DFT results

formula, space group, case, theory, average volume per atom [Å³/atom]
monoclinic AlFeLa2O6, #12, +1% biaxial strain in the (001) plane, MACE-MPA-0 (machine-learned potential), 12